Formula	Symmetry	Case	Theory	Remark	Enthalpy relative to the Fddd structure [meV/atom]
In₂Co	P6₂22, hexagonal	7.5 GPa	BLYP	doubtful: it includes the strain energy of another functional's geometry	7.910